Simulation summary

1. F segregated to the Σ3 (112)[1-10] coherent twin STGB in body-centred cubic Mo, 1.37 solute atoms per nm²: RPBE (remark: the same calculation in r2SCAN missed its lab check) impurity segregation energy at its preferred segregation site, relative to its preferred site in bulk molybdenum (negative if bound) -0.67 eV